Simulation summary

## TaAlPb$_{2}$O$_{6}$ (space group Fm$\bar{3}$m, #225), 6 GPa
mBJ results
theoretical band gap: 3.8 eV